According to LDA on PBEsol geometries, randomly placed Pd atoms on Ru sites in RuAl in Pm-3m (2.8 per 100 lattice sites, or 6% of the Ru sites) has a density of states at the Fermi level of 0.76 states/(eV atom). At the r²SCAN+rVV10 level, an O dangling bond with one Si back-bond near the SiO2/Si0.5Ge0.5(001) interface, with the Si0.5Ge0.5 strained to Si (5.3 Å into the amorphous SiO2 from interface 1, total charge 0, reaction: O-H + H′2 → O-H′ + HH′) (remark: one path at one site in one model; the reactants have a lower arrangement; the products have a lower arrangement; the same calculation in HSE06 missed its lab check) shows a reaction energy (final less initial state) of -0.06 eV.